| compound | case | functional | remark | back-bond strength as mean ICOHP before modification, Ru–Ru bonds that stay intact at surface Ru bonding to 1 added I [eV] | back-bond strength as mean ICOHP after modification, intact Ru–Ru bonds of surface Ru bonded to 1 added I [eV] |
|---|---|---|---|---|---|
| initially bare Ru(0001), after adsorbing 5.3 I per nm² | 0.76 nm² cell | r2SCAN+rVV10 | from a provisional projection | -1.57 | -1.53 |